First-principles data

compound; space group; system; theory; remark; result
Pca2₁ HfO2 with 6.25% Si on the cation sites; -; (001) epitaxial film, +1% biaxial strain, alloy modeled by one Hf30Si2O64 SQS; LDA; not checked against measurements; "mean static permittivity (at fixed strain) 23.8; static permittivity normal to the film (at fixed strain) 25.0; mean optical permittivity 5.04; static permittivity along the long axis a (at fixed strain) 19.1; static permittivity along b (at fixed strain) 27.3; static permittivity along the polar axis c (at fixed strain) 25.0"
β-Si3N4; -; silicon-site bismuth, net magnetization 1 μB (q = 0), 0 μB (q = -1), metastable geometry for q = -1; DD-r²SCAN; "one charge is never the lowest (negative U); such values missed their lab check"; "vertical emission energy if radiative (electron capture at charge 0) 2.69 eV; vertical photoionization energy (electron release from charge -1) 4.53 eV; vertical emission energy if radiative (hole capture at charge -1) 2.42 eV; vertical photoionization energy (hole release from charge 0) 4.26 eV"
polar orthorhombic (Pca21) HfO2 with Sc on 6.25% of the cation sites and Ta on 6.25% of the cation sites; -; stress-free, one quasi-random Hf28Sc2Ta2O64 cell, single domain, axis 1 the long one and 3 along the polarization as counted from fluorite; HSE06; not checked against measurements; "piezoelectric constant e33 -1.31 C/m²; piezoelectric constant e31 -2.05 C/m²; piezoelectric constant e32 -1.45 C/m²; piezoelectric constant e15 -0.35 C/m²; piezoelectric constant e24 0.54 C/m²"
gas-phase negative ion formation via e⁻ + NiHCl → NiH + Cl⁻; -; -; PBE0-D3(BJ)//ωB97X-D3(BJ); not checked against measurements; thermochemical threshold energy at 0 K -0.04 eV
SnF4 (bulk); I4/mmm; etch reaction SnF4(s) + H(Me2amd)(g) → SnF3(Me2amd)(g) + HF(g) (Me2amd = N,N'-dimethylacetamidinate); RPBE//r²SCAN+rVV10; only r2SCAN+rVV10 has a lab check's verdict; overall reaction energy per atom removed -0.11 eV
OH-terminated α-cristobalite SiO2(101) with 4.9 single Si-OH groups per nm²; -; "band of the skeletal bend at CH bonded to two C and Hf (mixed with the bend of CH bonded to two C and Hf; skeletal bend at HfH bonded to five C, N and O; the higher in wavenumber of 2 such; 2 modes per cell) at the reacting site after the step O-Hf(C5H5)(NMe2)2* → O-HfH(C5H5)(NMe2)* + MeN=CH2 (earlier: HfCp(NMe2)3 binds at O-H and loses NMe2 as HNMe2), A_cell = 1.6 nm²"; PBEsol; "not checked against measurements; the product may have lower forms"; infrared intensity (per cell, field normal to the surface) 2.4 km/mol
polar orthorhombic (Pca21) Hf0.5Zr0.5O2 with N on 1.56% of the anion sites and F on 1.56% of the anion sites; -; relaxed lattice parameters and positions (zero stress), one Hf16Zr16O62NF SQS, no configurational averaging; r²SCAN; not checked against measurements; mean optical permittivity 4.89
O at the (11-23)[1-100] symmetric tilt grain boundary in hcp Ru; -; one solute atom per 0.83 nm²; PBEsol; only its sign in r2SCAN was checked against measurements; Rice-Wang change in the work of separation per solute atom (negative if embrittling) (solute left where the cleavage finds it) -2.61 eV
Si(100)-(2×1):H with one H on each dimer atom; -; etch step (*Si)2(*SiH)SiF + HF(g) + H2O(g) → (*Si)2SiF2 + *SiH2 + H2O(g) (HF breaking the Si-Si dimer bond, with H2O as the proton's relay), A = 1.18 nm² per surface cell; transition-state theory on HSE06-D3(BJ)//r²SCAN+rVV10; r2SCAN+rVV10 missed its lab check on barriers; "log10 of the rate constant of crossing the barrier in s⁻¹ (from the adsorbed state, 25 °C) -5.9; log10 of the rate constant of crossing the barrier in s⁻¹ (from the adsorbed state, 250 °C) 1.4; log10 of the rate constant of crossing the barrier in s⁻¹ (from the adsorbed state, 600 °C) 5.2"
amorphous Ta2O5 film surface with an areal OH density of 4.7/nm²; -; "reaction O-H* + MoO2Cl2 → O-MoOCl2(OH)* at a full inhibitor layer of trimethoxy(propyl)silane (bound by Si(nPr)(OMe)3 + H* → SiC5H13O2* + CH4O; 1.6 per nm²), surface cell area 1.27 nm², p = 10 Pa"; transition-state theory on HSE06-D3(BJ)//r²SCAN+rVV10; "not checked against measurements; one patch of a glass that a learned potential made; the product can fall back, so it assumes a further step that takes 1 s; the slab has a lower form; with estimated vibrations"; "log10 of the net rate per site in s⁻¹, ignoring competing reactions (250 °C) -4.5; log10 of the net rate per site in s⁻¹, ignoring competing reactions (400 °C) -6.0; log10 of the net rate per site in s⁻¹, ignoring competing reactions (550 °C) -7.4"
oxygen vacancy near the a-La2O3/a-HfO2 interface; -; at a depth of 3.5 Å in amorphous La2O3 from interface 2, 4-fold coordinated by La; HSE06; "one site in one model; a lower electronic state wasn't relaxed; a nearby site is lower; a lower state of another sort isn't counted; includes a wider rearrangement of the stack; not converged with the cell's size; a lower structure may be missing; this method missed its lab check"; effective correlation energy U (charge +1) 0.05 eV
tetragonal W5Si3; I4/mcm; 0.2 at.% W-rich; r²SCAN + transition-state theory with r²SCAN vibrations; "this method missed its lab check on diffusion in compounds; leaves out a mechanism that could be faster; a lower path may exist"; "Arrhenius activation energy at 300 °C of the net-transport (not tracer) diffusivity of W (in the basal plane) 5.21 eV; log10 of the net-transport (not tracer) diffusivity of W in cm²/s at 100 °C (in the basal plane) -69.9; log10 of the net-transport (not tracer) diffusivity of W in cm²/s at 300 °C (in the basal plane) -45.4; log10 of the net-transport (not tracer) diffusivity of W in cm²/s at 400 °C (in the basal plane) -38.6; prefactor of the net-transport (not tracer) diffusivity of W (in the basal plane) 3 cm²/s; activation volume of the net-transport (not tracer) diffusivity of W (in the basal plane) 1.37 atomic volumes"
decomposition of surface-bound CH2CHCCH2 to surface-bound CH2CCHCH and hydrogen adatom on Ir(111); -; -; rev-vdW-DF2; this method missed its lab check; activation barrier from the adsorbed reactant 0.64 eV
amorphous In-Ga-O with In:Ga = 3:1; -; "Ga atom (with a share of the trapped electrons; neighbours O at 1.85, 1.88 and 1.93 Å; nearest metal In at 2.56 Å; 4.25 Å from the defect) at interstitial H (charge -1; as a hydroxyl; nearest metals In at 2.7 Å, In at 2.7 Å, In at 2.7 Å, Ga at 2.8 Å and In at 3.2 Å)"; LAK on r²SCAN geometries; "such values missed their lab check; a learned potential made the glass; metals trap two of the electrons, and in HSE06 such forms are almost never as stable as charge +1; includes a lasting rearrangement of the glass"; "quadrupole coupling C_Q of ⁷¹Ga -14.0 MHz; field-gradient asymmetry η 0.45"
adsorbed-state conversion of Ti(NH3)Cl3 into Ti(HCl)(NH2)Cl2 on (100)-oriented TiN with nitrogen/titanium surface termination; -; -; optB88-vdW//rev-vdW-DF2; this method puts whole depositions too far uphill; reaction energy (each species adsorbed separately) 1.32 eV
zinc-blende CdS; F-43m; cadmium-site molybdenum; r²SCAN with HSE06 band edges; such peaks were too low in GaN; emission peak if radiative (hole capture at charge +1) 0.93 eV
the gas-phase dissociation Hf(MeCp)Me(OMe) → HfMe(OMe) + MeCp; -; -; r²SCAN-D4//ωB97X-D3(BJ); not checked against measurements; bond dissociation energy at 0 K 4.64 eV
a bilayer of α-In2Se3 (fourfold side down) on α-In2Se3 (fourfold side up) sliding from AcBbA BcCaB to AcBbA CaAbC stacking; -; at +4% biaxial strain, sites lettered from the bottom, anions in capitals; optB86b-vdW; "not checked against measurements; sensitive to the choice of valence shells; a change to the β form may be easier than sliding"; "sliding barrier 28.28 meV per unit cell; sliding barrier per area 1.843 meV/Å²"
single Al adatom on the mixed Al/Sc-terminated (211) surface of L1_2-Al3Sc; -; lowest-energy termination, no surface reconstruction; PBEsol; not checked against measurements; effective formation energy (against the bulk, stoichiometric crystal at 300 °C) 0.28 eV
cubic CoSi; P2_13; freestanding [110]-oriented nanowire, 0.81 nm in diameter,, 30-atom Co15Si15 repeat unit; PBEsol on rescaled r²SCAN geometries; this method missed its lab check on elements' work functions; work function 4.68 eV
metal-insulator-metal stack (monoclinic HfO2(001), TaC(001) electrodes); -; "Ta atom (bonded to 6 C at 2.20 to 2.27 Å; 4.4 Å into the electrode from the electrode's outer plane) in a stack"; r²SCAN ΔSCF; "atoms' shifts narrowly missed their lab check; one small model of the interface"; "difference of the Ta 4f binding energy from that of gaseous TaF5 (the solid's counted from the Fermi level, and the gas's from the vacuum level) -11.99 eV; core-level Ta 4f binding-energy shift (relative to the mean line inside the electrode) -0.01 eV"
(Lu, Nb) co-doped monoclinic ZrO2 (P21/c) with 12.5% Lu and 12.5% Nb on the cation sites; -; relaxed lattice parameters and positions (zero stress), one Zr24Lu4Nb4O64 SQS, no configurational averaging; r²SCAN+rVV10; -; "mean Bader charge of Lu 2.21 e; mean Bader charge of Zr 2.68 e; mean Bader charge of Nb 2.87 e; mean Bader charge of O -1.32 e"
AlN(0001):H; -; "reaction GeH4(g) + H* → GeH3* + H2(g) (exchange with a surface group; the molecule's H atom bonds to the surface group's H atom, and the rest of the molecule stays on the surface) at a surface Al atom, θ(H) = 3/4, in-plane cell area 1.00 nm²"; r²SCAN+rVV10; not checked against measurements; "activation barrier (from the adsorbed state) 0.95 eV; transition-state energy (relative to the separated reactants) -0.01 eV; reverse barrier (from the adsorbed products) 1.17 eV"
wurtzite GaN; P6_3mc; gallium-site platinum, total magnetic moment 1 μB for q = +2 and 2 μB for q = +1; HISS; such values missed their lab check; emission width at 0 K (electron capture at charge +2) 0.40 eV